DFT results

Formula	System	Method	Remark	Passivation reaction energy (negative if exothermic) exchanging atoms with H2 molecules and O2 molecules (Fermi level at mid-gap of Si0.75Ge0.25) [eV]	Passivation reaction energy (negative if exothermic) from H2O (Fermi level at mid-gap of Si0.75Ge0.25) [eV]
O vacancy with added H and OH near the interface of SiO2 on Si0.75Ge0.25(001) strained to Si	distance from interface 1 into the Si₀.₇₅Ge₀.₂₅: 0.3 Å	r²SCAN	one site in one model; a lower structure may be missing; not checked against measurements	-3.82	-1.34